When intermetallic HgPb (P$\bar{6}$m2) is calculated with PET-MAD-S 1.6 (machine-learned potential) (remark: without LO-TO splitting), the highest Γ-point phonon frequency is 82 1/cm.